Sn3SSe3Te2 (space group P3m1), P3m1 order with 0% unlike pairs by HSE06+D3(BJ) => density of states within about 0.4 eV of the Fermi level 0.129 states/eV per atom
TaVW2S8 (space group Imm2) by PBEsol => density of states within about 0.4 eV of the Fermi level 0.327 states/eV per atom, spin polarisation near the Fermi level -7.94 %, largest spin moment on one atom 0.854 μB
NiFeMo6Nb8 (space group Fmmm), under 3 GPa pressure by r²SCAN => density of states within about 0.4 eV of the Fermi level 0.732 states/eV per atom
GeSn3S5Te3 (space group P3m1), on the lattice of ZrSn3S5Te3 by LDA => density of states within about 0.4 eV of the Fermi level 0.350 states/eV per atom
Ru6NbTi5 (space group Immm) by HSE06 => density of states within about 0.4 eV of the Fermi level 0.233 states/eV per atom
AlTi3Mn2S8 (space group R-3m) by PBEsol+SOC => density of states within about 0.4 eV of the Fermi level 0.615 states/eV per atom, largest spin moment on one atom 4.017 μB, largest orbital moment on one atom, in size 0.010 μB
Ir9CrV2 (space group P4/mmm) by LDA => density of states within about 0.4 eV of the Fermi level 0.774 states/eV per atom, spin polarisation near the Fermi level 20.91 %, largest spin moment on one atom 1.309 μB
ordered TiSe0.75Te1.25 (space group Cm) by rev-vdW-DF2 => density of states within about 0.4 eV of the Fermi level 0.690 states/eV per atom